| formula | space group | functional | result | observed |
|---|---|---|---|---|
| C7H7ClN2 | No. 2 | r2SCAN+rVV10 | electron density of states mass 2.9 m_e; effective density of conduction states at 300 K 1.2e+20 per cm³; distance to the next conduction band 0.05 eV; hole mass 2.1 m_e; hole density of states mass 3.8 m_e; effective density of valence states at 300 K 1.9e+20 per cm³ | - |
| Ga5PtIr4 | No. 123 | DFT (r2SCAN) | nearest neighbours (Ir–Ga) 2.62 Å; nearest neighbours (Pt–Ga) 2.73 Å | - |
| ZnC2O4·2H2O | No. 15 | r2SCAN+rVV10 | hole mass (along b) 0.60 m_e; hole mass (at 7° from the normal to the ab plane) 41 m_e | - |
| Ti2MgO5 | No. 15 | DFT (r2SCAN) | energy above hull 23 meV/atom; cohesive energy 6.41 eV/atom; density 3.95 g/cm³ | Ti2MgO5 (Cmcm): density 3.66 g/cm³ (theoretical full density) |
| Co9MgLa2 | No. 160 | DFT (r2SCAN) | formation energy 0.1 eV per atom | - |
| LiFe(PO4)(OH) | P-1 | r2SCAN+U | calculated least direct gap slope with log volume -0.96 eV; log moment slope with log volume 0.04; hydrostatic bulk modulus 93.6 GPa | - |
| BiCdSb | No. 12 | r2SCAN+rVV10 | formation energy 0.1 eV per atom | - |
| Ir5V4Ti | No. 51 | DFT (r2SCAN) | mean Bader basin volume (Ti) 8.9 Å³; mean Bader basin volume (V) 9.1 Å³; mean Bader basin volume (Ir) 18.8 Å³ | - |
| Al12Ir6Ba | No. 166 | DFT (r2SCAN) | colour CIELAB (L*) 70; colour CIELAB (a*) -2; colour CIELAB (b*) -3; colour CIELAB (C*) 4 | - |
| Zn2CuBa2 | No. 12 | DFT (r2SCAN) | width of hyperbolic range 0.00 eV; mean interband ε2 from 800 to 2500 nm 41 | - |
| FeDyB4 | No. 55 | DFT (r2SCAN) | electrons per atom (filled shells, Dy 5d) 2.1; band centre from the Fermi level (filled shells, Dy 5d) -4.31 eV; electrons per atom (filled shells, Fe 3d) 6.7; band centre from the Fermi level (filled shells, Fe 3d) -2.52 eV; electrons per atom (filled shells, B 2p) 2.5; band centre from the Fermi level (filled shells, B 2p) -4.55 eV | - |
| La4Y3 | Immm | DFT (r2SCAN) | net magnetic moment 0.0 μB per atom | - |
| VSiO3 | No. 15 | r2SCAN+U shifted to the HSE06 gap | refractive index at long wavelengths 1.82; electronic permittivity 3.32; refractive index at 589 nm 1.85; birefringence at long wavelengths 0.074; birefringence at 589 nm 0.085; Abbe number 42 | - |
| Y7C2NI12 | P-1 | r2SCAN+rVV10 shifted to the HSE06 gap | calculated onset above band gap 1.17 eV; onset of direct absorption at 10 per μm 2.95 eV; direct absorption at 589 nm 0.065 per μm; efficiency of an ideal solar cell 0.5 μm thick by direct absorption 4.8 % | - |
| Gd3O4Br | No. 63 | hybrid DFT (HSE06) | calculated band gap 5.5 eV | - |
| InAg5Sr | No. 119 | DFT (r2SCAN) | mean interband ε2 from 800 to 2500 nm 50 | - |